Relaxed structures from a DFT study of atomic Si adsorbed on Mo(321) precovered with 5.4 Si per nm²

They can include metastable forms and reference structures, such as a clean host or a free molecule. Learned potentials proposed many of the starting structures, and made any amorphous part.

A slab (Mo66Si7), relaxed in rev-vdW-DF2 with the first 30 atoms held:
73
Lattice="9.9571 0 0 -1.9914 11.1768 0 0 0 22.5" pbc="T T F"
Mo 0 0 6
Mo 7.966 1.863 6
Mo 5.974 3.726 6
Mo 3.983 5.588 6
Mo 1.991 7.451 6
Mo 0 9.314 6
Mo 2.987 0.532 6.841
Mo 0.996 2.395 6.841
Mo 8.961 4.258 6.841
Mo 6.97 6.121 6.841
Mo 4.978 7.983 6.841
Mo 2.987 9.846 6.841
Mo 5.974 1.065 7.683
Mo 3.983 2.927 7.683
Mo 1.991 4.79 7.683
Mo 0 6.653 7.683
Mo 7.966 8.516 7.683
Mo 5.974 10.379 7.683
Mo 8.961 1.597 8.525
Mo 6.97 3.46 8.525
Mo 4.978 5.322 8.525
Mo 2.987 7.185 8.525
Mo 0.996 9.048 8.525
Mo -0.996 10.911 8.525
Mo 3.983 0.266 9.366
Mo 1.991 2.129 9.366
Mo 0 3.992 9.366
Mo 7.966 5.854 9.366
Mo 5.974 7.717 9.366
Mo 3.983 9.58 9.366
Mo 6.97 0.796 10.19
Mo 4.98 2.657 10.191
Mo 2.99 4.524 10.193
Mo 0.995 6.381 10.187
Mo -1.002 8.244 10.168
Mo 6.969 10.113 10.183
Mo 0.053 1.338 11.078
Mo 8.025 3.187 11.081
Mo 6.042 5.042 11.074
Mo 4.032 6.917 11.071
Mo 2.038 8.778 11.052
Mo 0.05 10.65 11.075
Mo 3.027 1.821 11.921
Mo 1.043 3.686 11.928
Mo -0.943 5.545 11.921
Mo 7.005 7.417 11.922
Mo 5.013 9.271 11.907
Mo 3.018 11.13 11.921
Mo -0.036 8.005 12.63
Mo 7.945 9.881 12.629
Mo 7.938 0.538 12.663
Mo 5.957 2.391 12.674
Mo 3.967 4.265 12.659
Mo 1.99 6.139 12.695
Mo 1.028 1.068 13.633
Mo 8.995 2.906 13.648
Mo 7.012 4.756 13.622
Mo 5.036 6.614 13.604
Mo 2.943 8.52 13.582
Mo 0.998 10.355 13.629
Mo 4.07 1.597 14.311
Mo 2.082 3.503 14.325
Mo 0.092 5.343 14.311
Mo 8.054 7.213 14.296
Mo 6.061 9.046 14.362
Mo 4.049 10.883 14.372
Si 8.867 0.317 15.004
Si 6.864 2.139 15.019
Si 4.895 4.026 14.995
Si 0.787 7.823 15.002
Si -1.147 9.659 14.995
Si 2.897 6.011 15.096
Si 4.231 8.095 15.762

A slab (Mo66Si7), relaxed in rev-vdW-DF2 with the first 30 atoms held:
73
Lattice="9.9571 0 0 -1.9914 11.1768 0 0 0 22.5" pbc="T T F"
Mo 0 0 6
Mo 7.966 1.863 6
Mo 5.974 3.726 6
Mo 3.983 5.588 6
Mo 1.991 7.451 6
Mo 0 9.314 6
Mo 2.987 0.532 6.841
Mo 0.996 2.395 6.841
Mo 8.961 4.258 6.841
Mo 6.97 6.121 6.841
Mo 4.978 7.983 6.841
Mo 2.987 9.846 6.841
Mo 5.974 1.065 7.683
Mo 3.983 2.927 7.683
Mo 1.991 4.79 7.683
Mo 0 6.653 7.683
Mo 7.966 8.516 7.683
Mo 5.974 10.379 7.683
Mo 8.961 1.597 8.525
Mo 6.97 3.46 8.525
Mo 4.978 5.322 8.525
Mo 2.987 7.185 8.525
Mo 0.996 9.048 8.525
Mo -0.996 10.911 8.525
Mo 3.983 0.266 9.366
Mo 1.991 2.129 9.366
Mo 0 3.992 9.366
Mo 7.966 5.854 9.366
Mo 5.974 7.717 9.366
Mo 3.983 9.58 9.366
Mo 6.969 0.798 10.182
Mo 4.979 2.659 10.19
Mo 2.989 4.519 10.191
Mo 0.999 6.387 10.193
Mo -0.996 8.243 10.187
Mo 6.965 10.106 10.169
Mo 0.05 1.336 11.074
Mo 8.018 3.2 11.077
Mo 6.033 5.049 11.081
Mo 4.05 6.905 11.074
Mo 2.04 8.779 11.071
Mo 0.046 10.641 11.052
Mo 3.019 1.816 11.921
Mo 1.036 3.682 11.922
Mo -0.949 5.548 11.928
Mo 7.022 7.407 11.92
Mo 5.014 9.279 11.921
Mo 3.022 11.133 11.906
Mo 7.945 0.566 12.629
Mo 7.931 9.867 12.631
Mo 5.947 2.4 12.663
Mo 3.965 4.253 12.675
Mo 1.976 6.128 12.661
Mo -0.001 8.001 12.695
Mo 0.999 1.039 13.629
Mo 8.996 2.928 13.634
Mo 7.005 4.767 13.648
Mo 5.022 6.617 13.623
Mo 3.047 8.476 13.602
Mo 0.953 10.38 13.581
Mo 2.081 3.457 14.311
Mo 0.092 5.362 14.326
Mo 8.059 7.204 14.312
Mo 6.065 9.073 14.297
Mo 4.052 1.567 14.371
Mo 4.072 10.907 14.362
Si 8.81 0.344 14.995
Si 6.877 2.179 15.003
Si 4.875 4 15.018
Si 2.905 5.888 14.996
Si -1.204 9.685 15.003
Si 0.908 7.869 15.093
Si 2.238 9.958 15.762

A slab (Mo66Si7), relaxed in rev-vdW-DF2 with the first 30 atoms held:
73
Lattice="9.9571 0 0 -1.9914 11.1768 0 0 0 22.5" pbc="T T F"
Mo 0 0 6
Mo 7.966 1.863 6
Mo 5.974 3.726 6
Mo 3.983 5.588 6
Mo 1.991 7.451 6
Mo 0 9.314 6
Mo 2.987 0.532 6.841
Mo 0.996 2.395 6.841
Mo 8.961 4.258 6.841
Mo 6.97 6.121 6.841
Mo 4.978 7.983 6.841
Mo 2.987 9.846 6.841
Mo 5.974 1.065 7.683
Mo 3.983 2.927 7.683
Mo 1.991 4.79 7.683
Mo 0 6.653 7.683
Mo 7.966 8.516 7.683
Mo 5.974 10.379 7.683
Mo 8.961 1.597 8.525
Mo 6.97 3.46 8.525
Mo 4.978 5.322 8.525
Mo 2.987 7.185 8.525
Mo 0.996 9.048 8.525
Mo -0.996 10.911 8.525
Mo 3.983 0.266 9.366
Mo 1.991 2.129 9.366
Mo 0 3.992 9.366
Mo 7.966 5.854 9.366
Mo 5.974 7.717 9.366
Mo 3.983 9.58 9.366
Mo 6.969 0.797 10.181
Mo 4.977 2.661 10.182
Mo 2.986 4.525 10.189
Mo 1 6.384 10.2
Mo -0.998 8.249 10.186
Mo 6.971 10.113 10.185
Mo 0.059 1.325 11.075
Mo 8.026 3.19 11.069
Mo 6.026 5.052 11.066
Mo 4.033 6.914 11.073
Mo 2.045 8.779 11.079
Mo 0.058 10.64 11.08
Mo 3.026 1.825 11.919
Mo 1.039 3.687 11.923
Mo -0.969 5.553 11.9
Mo 7.001 7.417 11.892
Mo 5.024 9.278 11.907
Mo 3.029 11.137 11.916
Mo 7.939 0.547 12.645
Mo 5.947 2.409 12.646
Mo 3.951 4.278 12.663
Mo 1.964 6.144 12.69
Mo -0.017 7.991 12.685
Mo 7.944 9.85 12.651
Mo 1.012 1.044 13.626
Mo 8.981 2.896 13.624
Mo 7.003 4.751 13.603
Mo 5.048 6.637 13.603
Mo 3.048 8.504 13.623
Mo 1.012 10.36 13.638
Mo 4.063 1.617 14.299
Mo 2.072 3.476 14.321
Mo 0.042 5.326 14.329
Mo 8.026 7.219 14.346
Mo 6.062 9.082 14.31
Mo 4.062 10.934 14.303
Si 8.846 0.333 15.001
Si 6.85 2.194 15.004
Si 4.885 4.057 15.011
Si 2.997 5.862 14.985
Si -1.099 9.639 15.001
Si 1.035 7.874 15.056
Si -0.473 6.673 16.421
